Computed values

Calculations on the Fe-Sn compound Fe<sub>3</sub>Sn (P6<sub>3</sub>/mmc, hexagonal) (under biaxial strain of -0.5% in the (10-10) plane) with HSEsol yield an average DOS within approximately ±0.2 eV of the Fermi level of 0.309 states/eV per atom, a spin polarisation of the electronic states near the Fermi level of -20.75 % and a largest atomic spin magnetic moment of 3.011 Bohr magnetons. As measured, unstrained Fe3Sn (D0_19, P63/mmc) has an ordered moment of 2.27 μB (for Fe, 77 K).
Calculations on the Cu-Al compound CuAl<sub>8</sub> (I4/mmm, tetragonal) (under biaxial strain of -1% in the (001) plane) with HSE06 yield an average DOS within approximately ±0.2 eV of the Fermi level of 0.282 states/eV per atom, a strain energy per atom of 2.199 meV per atom and an average in-plane normal stress (+ tensile, − compressive) of -2.090 GPa.